Computed values

Compound; Space group; System; Functional; Defect formation energy [eV]
hexagonal Sc2Co3Si; P63/mmc; neutral Va_Sc, 36-atom cell, from the pure elements; SevenNet-0 (machine-learned potential); 2.5
InAl7N8; Cm; neutral Al vacancy (site 1 of 5), 32-atom cell, from the pure elements; SevenNet-l3i5 (machine-learned potential); 8.8
tetragonal BaPd2GeAs; I4/mmm; neutral Va_Pd (5-fold site), 30-atom cell, from the pure elements; DFT-PBEsol; 1.7
orthorhombic Sr2LaNbN4; Pmn21; neutral Va_Nb, 32-atom cell, from the pure elements; DFT-PBEsol; 12.9